Calculated properties

Within DFT (r2SCAN), Zn$_3$CdS$_3$Te in Cm (uniaxial [100] strain of +3%) is found to have a volume of 23 Å³/atom.
Within rev-vdW-DF2, SiAsH in R3m is found to have a volume of 20 Å³/atom.
AlIn$_4$N$_2$Sb$_3$ in R3m was studied in DFT-LDA, where its volume equals 24 Å³/atom.
ordered Ta$_{0.5}$Nb$_{0.5}$C in I4$_1$/amd was studied in DFT (r2SCAN), where its volume equals 11 Å³/atom.